PBEsol on HSE06 geometries predicts that La on Zr's site next to interstitial H in ZrSiO4 [I41/amd] (charge +2, spin 1, about C1 symmetry) (remark: the defect's images may have set the spin's place) has a total net spin on hydrogen atoms of 0.00 electrons, a total net spin on lanthanum atoms of 0.02 electrons, a total net spin on oxygen atoms of 2.03 electrons, a total net spin on silicon atoms of -0.01 electrons and a total net spin on zirconium atoms of -0.03 electrons.